Computed values

| compound | space group | case | functional | remark | result |
|---|---|---|---|---|---|
| B2 VRu | Pm-3m | - | r²SCAN+SOC | - | density of states within about 0.2 eV of the Fermi energy 1.556 states/eV per atom |
| Sc3InB4 (scandium indium boride) | Pmmm | - | OFR2 | - | density of states within about 0.2 eV of the Fermi energy 0.368 states/eV per atom |
| Nb2PtAl3 | Cmmm | +2% biaxial strain in the (001) plane | HSE06 | - | density of states within about 0.2 eV of the Fermi energy 0.324 states/eV per atom; energy relative to the unstrained structure 9.562 meV per atom; ⟨σ∥⟩ (tension positive) 3.569 GPa |
| AgCuZn2 | P4/mmm | - | HSE06 | - | density of states within about 0.2 eV of the Fermi energy 0.197 states/eV per atom; Fermi velocity averaged over the Fermi surface 13.92 10⁵ m/s |
| intermetallic VPd2Ag | P4/mmm | - | mBEEF | - | density of states within about 0.2 eV of the Fermi energy 0.856 states/eV per atom; Fermi velocity averaged over the Fermi surface 3.862 10⁵ m/s |
| rhombohedral praseodymium aluminate | - | - | rMS-RPBEl | doubtful: the cell isn't fully relaxed | density of states within about 0.2 eV of the Fermi energy 1.105 states/eV per atom; DOS spin polarization near EF 100 %; largest local spin magnetic moment μ_spin 1.894 μ_B |
| intermetallic NiSn | P63/mmc | +0.75% uniaxial strain along [0001] | r²SCAN+SOC | - | density of states within about 0.2 eV of the Fermi energy 0.505 states/eV per atom; Fermi velocity averaged over the Fermi surface 7.229 10⁵ m/s |
| BaPdGe2 (barium palladium germanide) | R-3m | - | AM05 | - | density of states within about 0.2 eV of the Fermi energy 0.354 states/eV per atom; Fermi velocity averaged over the Fermi surface 5.644 10⁵ m/s |